At the r²SCAN+rVV10 level, Ca₆RuTe₂ (#189) shows a Ru 4d orbital occupancy per atom of 8.3, a band center ε_4d − EF of occupied Ru states of -1.20 eV, a Te 5s orbital occupancy per atom of 1.9, a band center ε_5s − EF of occupied Te states of -12.43 eV, a Te 5p orbital occupancy per atom of 5.3 and a band center ε_5p − EF of occupied Te states of -4.13 eV.